Calculations on Au$_2$Al$_2$Se$_3$Te in C2, No. 5 with DFT (r2SCAN) yield a volume of 25.7 Å³/atom. With r²SCAN+D3(BJ), we obtain for 3R-TaS$_2$ a lowest optical phonon at the zone centre (negative if imaginary) of 232.4 cm⁻¹. Calculations on the calcium zinc oxide Ca$_3$ZnO$_4$ in Pm, No. 6 with r²SCAN+D3(BJ)-ATM yield a lowest optical phonon at the zone centre (negative if imaginary) of 62.84 cm⁻¹, a mean electronic relative permittivity of 3.455 and a long-wavelength refractive index (mean over directions) of 1.859. With DFT (LDA), we obtain for GaAl2Ge in R3m a density of states within about 0.2 eV of the Fermi level of 0.263 states/eV per atom and a mean Fermi velocity of 10.39 10⁵ m/s. With SCAN+rVV10, we obtain for ZrGeC$_2$ in P3m1, No. 156 (remark: doubtful) a hole mass (harmonic mean over directions) of 0.939 m_e. With DFT-PBEsol, we obtain for In$_8$As$_7$Sb in P-4m2, No. 115 (remark: without LO-TO splitting) a top optical phonon of 217 cm-1. With DFT-PBEsol, we obtain for the potassium lead iodide K$_2$PbI$_4$ in C2/m, No. 12 a lowest optical phonon at the zone centre (negative if imaginary) of 35.23 cm⁻¹, a mean electronic relative permittivity of 4.383 and a long-wavelength refractive index (mean over directions) of 2.094. With DFT-PBEsol, we obtain for intermetallic W$_2$MoNi in P4/mmm, No. 123 a volume of 14.3 Å³/atom.